Calculated properties

When a two-dimensional (2D) nanosheet of HfTaS₂Se₂ (No. 12) (thickness 1 layer) is calculated with PET-MAD-S 1.6 (machine-learned potential) (remark: doubtful: it includes the strain energy of another functional's geometry), the ΔE_f is -1.32 eV atom⁻¹.

We ran HSE on the Pt₈Sb(110) surface (No. 139) (film thickness 11.9 Å) and found that its calculated E_g is 0.00 eV.

When Ca2LaYGa4Si2Ge2 (C2/m) is calculated with HSE, the density of states within about 0.4 eV of the Fermi energy is 0.301 states/eV per atom and the mixing energy relative to Ca₂LaYGa₄Si₄ and Ca₂LaYGa₄Ge₄ in the C2/m structure is 3.573 meV/atom.

When Ti3Nb3C2 (Pmm2) is calculated with SCAN, the density of states within about 0.4 eV of the Fermi energy is 0.682 states/eV per atom.